DFT-PBEsol run on monolayer TaOF₂ in the NbOI₂ structure, initialized with a polar distortion and relaxed (remark: not checked against measurements; it has no polar well) finished: VBM relative to the vacuum level above = -5.570 eV, conduction band edge with respect to the vacuum level above the slab = -5.410 eV
DFT (r2SCAN) run on cubic ordered In₀.₂₅Al₀.₇₅As [P4̄3m], Sn_As defect, chemically ordered alloy (remark: this charge state isn't settled) finished: Bader charge on Sn for defect charge state q = +1 = -1.26 e
harmonic transition-state theory on optB88-vdW//rev-vdW-DF2 run on H transfer to the surface (SiH₂I₂* → SiHI₂* + H*) on the Si-terminated (112) slab of tetragonal MoSi₂ with a preadsorbed I layer of 5.6 atoms nm⁻², surface cell area 1.24 nm² (remark: the same calculation in rev-vdW-DF2 missed its lab check on clean surfaces' barriers; the surface itself rearranges; the layer rearranges into a higher form than its reference, and a lower one may exist; the barrier may be far too high, as the path may not begin at the reactant's lowest pose; the search may have missed a lower arrangement of the layer) finished: log10 of the reverse rate coefficient in s⁻¹ per surface site at 300 °C, for unit coverages of the reacting species = 2.6
hybrid DFT (HSE06) run on B1 MgO, Rh_Mg defect, charge 0, spin 1/2, about D4h symmetry, nucleus: Rh with 6 O at 2.12 to 2.28 Å, part of the defect and with the most spin finished: net spin within the atom's Voronoi cell = 0.780 electrons, PAW-sphere s spin population of the atom = 0.003 electrons, N_p↑ − N_p↓ in the atom's PAW sphere = -0.001 electrons, d-orbital spin population in the atom's PAW sphere = 0.774 electrons
rev-vdW-DF2//r2SCAN+rVV10 run on α-AlF₃ (112̄0) surface, reaction Al(PMe3)* + PMe3(g) → Al(PMe3)2* at a top Al atom (originally bonded to 5 F), 1.39 nm² surface cell (remark: not checked against measurements; a state may be metastable) finished: reaction energy for uptake of the ligand = 0.13 eV
RPBE//rev-vdW-DF2 run on CH₂CCHCCH* dissociation into CH₂CCHCC* + H* on ScSi(010) (Sc/Si termination, c < a < b setting) (remark: not checked against measurements) finished: ΔE_r (each adsorbed species calculated separately) = 0.42 eV
HSE06 on r2SCAN+rVV10 geometries run on monoclinic (P21/c) ZrO2 with Al on 6.25% of the cation sites and W on 3.12% of the cation sites, stress-free, one quasi-random Zr29Al2WO64 cell (remark: not checked against measurements) finished: calculated energy band gap (counting any defect levels) = 3.92 eV
PBEsol on HSE06 geometries run on m-ZrO₂, (Hᵢ–La_Zr) defect complex, charge +1, spin 1/2, about C1 symmetry, nucleus: Zr with 7 O at 2.03 to 2.45 Å, 2.06 Å from the atom with the most spin (remark: a lower, rearranged state exists; the isotropic part is numerically unsure by about 3 MHz; the isotropic part lacks core polarization) finished: ⁹¹Zr Fermi contact term A_iso = 9.23 MHz
PBE0-D3(BJ)//ωB97X-D3(BJ) run on the gas-phase dissociative ionization e⁻ + NbCl5(SMe2) → NbCl5⁺ + Me2S + 2 e⁻ (remark: not checked against measurements) finished: thermodynamic energy threshold E_thr at 0 K = 10.93 eV
r2SCAN+rVV10//rev-vdW-DF2 run on reaction Ru(hfac)2(CO)2* → Ru(CF3C(O)CC(CF3)O)(hfac)(CO)2* + H* on Ru(0001) precovered with 0.6 hfac per nm², 1.59 nm² cell, hfac: hexafluoroacetylacetonate (remark: the same calculation in rev-vdW-DF2 missed its lab check on clean surfaces' barriers; any barrier to entering the layer is left out) finished: TS energy vs. gas-phase reactant = -3.55 eV
harmonic transition-state theory on RPBE//rev-vdW-DF2 run on CH₂CCH(CH₂)O* → CH₂CH(O)CCH* + H* on Rh(100) finished: log10 k_fwd (s⁻¹) at 200 °C = 10.6, log10 k_fwd (s⁻¹) at 300 °C = 11.1, log10 k_fwd (s⁻¹) at 400 °C = 11.4, log10 of the reverse rate coefficient in s⁻¹ per surface site at 300 °C, for unit coverages of the reacting species = 7.1
optB88-vdW on rev-vdW-DF2 geometries run on bare Ir(111), ordered monolayer of the carboxylic acid C9H18O2 (R-COOH → RCOO* + ½ H2, R = octyl), 5.24 molecules per nm², 1 per cell (remark: not checked against measurements; a thicker slab probably binds a little more strongly) finished: energy change per molecule on reaction of the gas with the uncoated surface (negative if energy is released) = -1.67 eV
HSE06 on r2SCAN geometries run on amorphous In-Ga-Zn oxide (In:Ga:Zn = 1:3:2), H atom (neighbours Ga at 1.67 Å (which has 4 O), In at 2.12 Å (4 O); nearest O at 2.55 and 2.66 Å) at an O vacancy holding one H (charge 0; as H on metal; the missing O was bonded to 1 In and 2 Ga; nearest metals Ga at 1.7 Å, In at 2.2 Å, Ga at 2.8 Å, Ga at 2.8 Å and Ga at 3.3 Å) (remark: a learned potential made the glass; this form is never the stable one in HSE06) finished: integrated s spin density within the atom's PAW sphere = 0.002 electrons
PBEsol ΔSCF on r2SCAN+rVV10 geometries run on OH-terminated α-cristobalite SiO₂(101) bearing 4.9 single Si–OH groups per square nanometer, Sb atom (in C6H18ClInSbSi2; bonded to 2 Si and In) of the adsorbed product of the step O-InCl2* + Sb(SiMe3)3 → O-InCl(Sb(SiMe3)2)* + SiMe3Cl (earlier: InCl3 monomer binds at O-H and loses Cl as HCl), adsorbate coverage of 0.61 per nm² (remark: not checked against measurements; the product may have lower forms; less sure, as electrons probably drifted into a level that the hole pulls down) finished: core-level Sb 3d5/2 binding-energy shift (relative to Sb bonded to 3 Si in gaseous Sb(SiMe3)3) = 0.63 eV
hybrid DFT (HSE06) run on V_O with added F near the a-HfO₂/a-SiO₂ interface, 2.0 Å from interface 1 on the amorphous HfO₂ side (remark: one site in one model; the defect moves or rebonds away from this site; a lower structure may be missing; not checked against measurements) finished: passivation reaction energy at the midgap Fermi level of amorphous HfO₂, chemical potential set by F₂ molecules (negative if exothermic) = -4.68 eV, E_reaction (passivation by HF, −1/2 H₂) at E_F = E_midgap of a-HfO₂, negative for exothermic = -1.77 eV
r2SCAN ΔSCF run on amorphous In-Ga-O with In:Ga = 1:2, hydroxyl's O at interstitial H (charge -1; with two electrons trapped on metals) (remark: a learned potential made the glass; some sites may ionize in a larger cell; some sites aren't minima in HSE06; most sites include a lasting rearrangement of the glass; most sites are probably less stable than at charge +1) finished: 1-standard-deviation spread of the O 1s XPS chemical shift over 33 sites = 0.44 eV
DD-r2SCAN run on zinc-blende GaP, Hf_Ga defect, lowest formation energy configuration for each q (remark: not checked against measurements) finished: (+/0) level relative to the valence band maximum = 1.54 eV, dε(+1/0)/dP, referenced to the VBM = -8 meV/GPa, pressure coefficient of the (+1/0) transition level relative to the conduction band, as depth below the CBM = -10 meV/GPa
LC-ωPBE-D3(BJ)/SMD//B3LYP-D4 run on the aqueous cleavage of the Ge-Ge bond of GeH-Ge at a corner of a ten-atom cage cut from germanium and capped with H, as on a (111) face (a cluster model of germanium) by OH⁻, 3 further explicit waters, etchant at 1 mol/L, direct path with no adduct (remark: this method missed its lab check; ωB97M-V's barriers for Ge and SiGe are far above those from measured etch rates) finished: Gibbs free energy barrier at 25 °C (largest rise from the reactants or any preceding minimum) = 139.4 kJ/mol, log10 of the pseudo-first-order Eyring rate constant per bond in s⁻¹ at 25 °C and 1 mol/L etchant = -11.6
HISS run on C on Si's site with added H near the interface of SiO2 on the polar faces of 4H-SiC, 3.8 Å into the 4H-SiC from interface 2, the C face, (000-1), of 4H-SiC against SiO2 (remark: one site in one model; shallow levels aren't counted; the passivant doesn't stay bonded at the defect) finished: stable charge state at the VBM of 4H-SiC = 1 e, defect charge state with the Fermi level at the conduction band edge of 4H-SiC = -1 e
rev-vdW-DF2 run on Si2H6 adsorbed on Si-terminated Mo3Si(110) precovered with 8.9 Cl per nm², 1.35 nm² cell (remark: this method missed its lab check on clean surfaces; an adsorbed state may be short-lived) finished: adsorption energy E_ads (negative = bound) = -0.27 eV
LC-ωPBE-D3(BJ)/SMD//B3LYP-D4 run on aqueous reaction Si(OH)₃-NH₂ + OH⁻ (Si–N scission, SiN_x cluster model), 6 added explicit waters, c(etchant) = 1 mol/L, along the associative path (remark: this method missed its lab check; ωB97M-V's Si-N barriers are far below those from measured etch rates) finished: Gibbs free energy barrier at 25 °C (largest rise from the reactants or any preceding minimum) = 46.6 kJ/mol, log10 of the pseudo-first-order Eyring rate constant per bond in s⁻¹ at 25 °C and 1 mol/L etchant = 4.6
DFT (r2SCAN) run on cubic HfC [Fm3̄m], Na diffusion via vacancies, substitutional on the Hf site, paired with V_Hf finished: Bader charge of Na in the lowest-energy configuration = 0.79 e, magnetic moment of Na in the lowest-energy state = 0 Bohr magnetons, relaxation volume in the lowest-energy state = -0.7 Å³, shortest Na-C distance in the lowest-energy state = 2.41 angstrom
DFT (r2SCAN) run on CuAu-type In₀.₅Ga₀.₅As, (Zn_Ga–Si_In) defect complex, (001)-layered In/Ga ordering (the real material is mostly random), 0 charge state, C1 defect symmetry finished: average Si–As bond length (4 bonds of the defect Si, 64-site supercell, single k-point) = 2.416 angstrom, net μ_spin = 0 Bohr magnetons
DFT (r2SCAN) run on amorphous In-Ga-Zn oxide (In:Ga:Zn = 1:2:1), O atom (bonded to 2 Ga and 1 Zn at 1.80 to 1.94 Å), defect-free, quenched sample 5 (remark: such values missed their lab check; a learned potential made the glass) finished: oxygen-17 quadrupolar coupling C_Q = 4.93 MHz, EFG tensor asymmetry = 0.50
hybrid DFT (HSE06) run on V_O + H near the Si₄O₅N₂/Si(001) interface, 1.5 Å from interface 1 on the amorphous Si₄O₅N₂ side (remark: one site in one model; the passivant doesn't stay bonded at the defect) finished: spin-only total magnetic moment of the supercell, charge state -1 = 0.00 Bohr magnetons, shortest bond length of the H atom, to Si, charge state -1 = 1.473 angstrom, IAO partial charge on H (charge state -1) = -0.12 e
HISS run on 4H-SiC [P6₃mc], vanadium-on-Si substitution next to a Cl-on-C substitution, on the quasi-cubic site of C and the quasi-cubic site of Si, net spin 1 μB at charge +3 and 2 μB at charge +2 (remark: such values missed their lab check) finished: vertical photoluminescence energy for electron capture at charge +3 = 2.49 eV, vertical photoionisation energy for electron release from charge state +2 = 3.58 eV, vertical emission energy for radiative capture of a hole by the defect in charge state +2 = 0.10 eV, vertical valence-band-to-defect transition energy, initial charge +3 = 1.19 eV
r2SCAN-D4//ωB97X-D3(BJ) run on the reactant complex of the gas-phase oxidative addition Co(CO)2(NO) + HBr → CoHBr(CO)2(NO), singlet (remark: not checked against measurements; spin-contaminated) finished: enthalpy relative to the separated reactants at 298 K = -48.2 kJ/mol
RPBE//rev-vdW-DF2 run on the reaction HCHO* → CH2* + O* on Mo(110) precovered with 1.8 CH2CHCHCH2 per nm², 1.12 nm² cell (remark: the layer has a lower arrangement that the search missed) finished: E_TS − E_IS, with the adsorbed reactant as initial state = 0.49 eV, E_a,rev (from separately adsorbed products) = 1.98 eV, transition-state energy relative to that on the clean surface, both referenced to the gas phase = 0.05 eV
ωB97M-V//r2SCAN+rVV10 run on fluorinated bixbyite In2O3(111), with 3.4 F per nm², ligand transfer F* + Zn(CH3)2 → CH3* + ZnF(CH3), which hands CH3 to a top In atom (originally bonded to 3 O and 3 F), 1.78 nm² cell (remark: not checked against measurements) finished: net reaction energy including product desorption, relative to the separated reactants = 0.87 eV, ΔE_rxn (separated reactants → adsorbed products, before desorption) = -0.63 eV, product desorption energy = 1.50 eV
transition-state theory with Eckart tunneling on PBE0-D3(BJ)//ωB97X-D3(BJ) run on gas-phase reaction TiF₂I₂ + HF → TiF₃I + HI (remark: the same calculation in ωB97M-V missed its lab check on rates) finished: common logarithm of the high-pressure limiting rate coefficient in cm³ molecule⁻¹ s⁻¹ at 100 °C = -16.6, common logarithm of the high-pressure limiting rate coefficient in cm³ molecule⁻¹ s⁻¹ at 200 °C = -15.8, common logarithm of the high-pressure limiting rate coefficient in cm³ molecule⁻¹ s⁻¹ at 300 °C = -15.3, common logarithm of the high-pressure limiting rate coefficient in cm³ molecule⁻¹ s⁻¹ at 400 °C = -14.9
LC-ωPBE-D3(BJ)/SMD//B3LYP-D4 run on the aqueous cleavage of the B-O bond of B(OH)2-OSi(OH)3 (a cluster model of borosilicate glass) by water, 1 further explicit water, in pure water, associative path (remark: this method missed its lab check; the change with temperature is unreliable) finished: log10 of the pseudo-first-order Eyring rate constant per bond in s⁻¹ at 80 °C in pure water = -0.2, log10 of the pseudo-first-order Eyring rate constant per bond in s⁻¹ at 160 °C in pure water = 0.7
DFT (r2SCAN) run on cubic Si [Fd3̄m], substitutional Ti on the Si site at a perfect 60° dislocation, Burgers vector 1/2⟨110⟩, line along ⟨110⟩, glide plane (111), core structure: glide set, with a 5/7 ring and its core atoms paired along the line, one defect per 15.4 Å of line finished: nearest-neighbor distance of Ti at the dislocation core, charge state 0 = 2.46 angstrom, Loewdin partial charge of the titanium atom at the dislocation core, for overall defect charge 0 = 0.65 e, distance of the lowest-energy site from the dislocation core centre, charge state 0 = 1.6 angstrom, excess Voronoi cell volume in the defect-free core at its preferred segregation site (charge state 0) = 2.6 %